Simulation summary

MnFe3Pt2Pd2 [Pmmm], uniaxial strain ∥ [100]: -1.2%
functional: DFT (PBEsol)
density of states within about 0.2 eV of the Fermi level: 1.101 states/eV per atom
spin polarisation near the Fermi level: -39.23 %
largest spin moment on one atom: 3.118 μB

Ge [P43212]
functional: DFT (PBE)
remark: doubtful
mean electronic relative permittivity: 37.68
long-wavelength refractive index (mean over directions): 6.139
observed: Ge (Fd-3m): electronic permittivity 15.6 (square of refractive index, optical refractive index); Ge (diamond, Fd-3m): refractive index 4 (300 K)

SnSrHf2O6 [Amm2]
functional: DFT (r2SCAN)
remark: doubtful
mean electron effective mass: 1.01 m_e

ordered In0.8Al0.2As0.4Sb0.6 [R3m]
functional: DFT (PBE)
remark: doubtful: it includes the strain energy of another functional's geometry
formation energy: -0.1 eV/atom